Simulation summary

PBEsol predicts that the solute element Mn at the (0001)-oriented free surface of Ru [P6_3/mmc] (unreconstructed, with the A step (close-packed, with a square microfacet), on the vicinal (01-19) surface with terraces 10.5 Å wide on average, between A and B steps in turn, one Mn per 8.1 Å of step, with Mn as an adatom on the terrace, in an hcp hollow) (remark: converged only to about 0.04 eV) has a change in the work function from the clean surface's of -0.25 eV. PBEsol gives the solute Co on the (111) surface of Pt [Fm-3m] (unreconstructed, with the B step (close-packed, with a triangular microfacet), on the vicinal (332) surface with terraces 12.8 Å wide, one Co per 8.3 Å of step, with Co in place of a top-layer Pt atom in the terrace's middle) (remark: converged only to about 0.04 eV) a change in the work function from the clean surface's of 0.07 eV. PBEsol gives the O adatom on the (110) surface of AlRu [Pm-3m] (unreconstructed, with the step along [1-11], on the vicinal (5 4 -1) surface with terraces 10.9 Å wide, one O per 10.3 Å of step, with O at the step, bonded to 1 Al of the step's edge, 1 Al of the terrace and 1 Ru of the step's edge) (remark: converged only to about 0.04 eV) a change in the work function from the clean surface's of 0.15 eV. PBEsol predicts that the solute element Pd at the (111)-oriented free surface of Cu [Fm-3m] (unreconstructed, with the A step (close-packed, with a square microfacet), on the vicinal (557) surface with terraces 12.4 Å wide, one Pd per 7.6 Å of step, with Pd as an adatom on the terrace, in an fcc hollow) (remark: converged only to about 0.04 eV) has a change in the work function from the clean surface's of -0.17 eV. PBEsol gives the solute Cu on the (111) surface of Co [Fm-3m] (unreconstructed, with the B step (close-packed, with a triangular microfacet), on the vicinal (332) surface with terraces 11.3 Å wide, one Cu per 7.3 Å of step, with Cu in place of a top-layer Co atom in the terrace's middle) (remark: converged only to about 0.04 eV) a change in the work function from the clean surface's of 0.00 eV. PBEsol gives adsorbed atomic N on the (111) surface of Ir [Fm-3m] (unreconstructed, with the B step (close-packed, with a triangular microfacet), on the vicinal (332) surface with terraces 12.5 Å wide, one N per 8.1 Å of step, with N in the terrace's middle, in an hcp hollow, bonded to 3 Ir of the terrace) (remark: converged only to about 0.04 eV) a change in the work function from the clean surface's of 0.03 eV.